Calculated properties

* monoclinic gold tin arsenide (AuSnAs) (space group C2), (100) face, 6.7 Å thick film: DFT-PBEsol vacuum work function 4.49 eV
* cubic intermetallic MnFeAl₂ (space group Fm3̄m), (110) face, 6.1 Å thick film: DFT-HSE06 (remark: doubtful) vacuum work function 4.72 eV
* orthorhombic platinum copper germanide (Pt₂Cu₅Ge) (space group Pbam), (100) face, 5.2 Å thick film: DFT-HSE06 vacuum work function 4.55 eV
* monoclinic ruthenium nickel silicide (Ru₄NiSi₅) (space group C2/m), (100) face, 17.6 Å thick film: DFT-r2SCAN vacuum work function 4.90 eV
* AuAg3In (space group R3m), (11-20) surface, 8.9 Å film: DFT-HSE06 vacuum work function 4.08 eV
* monoclinic intermetallic Ti₃Nb₂Ru₅ (space group P2/m), (110) face, 8.4 Å thick film: HISS vacuum work function 3.58 eV
* orthorhombic intermetallic Ca₂AuGa (space group Amm2), (010) face, 8.2 Å thick film: TM vacuum work function 3.12 eV
* intermetallic Sr₄In₂Ga, slab cut parallel to the (101̄1) plane, thickness: approx. 14 Å, indexing: ordered cell, substitution: Ca for outermost Sr: DFT-PBEsol vacuum work function 3.08 eV